| Compound | Symmetry | System | Method | Calculated minimum vertical band gap [eV] |
|---|---|---|---|---|
| CdZn3S2Te2 | Cmm2 | -1% (010) biaxial strain | HSE06@PBE | 1.458 |
| InSe | - | sheet | HSE06 | 2.221 |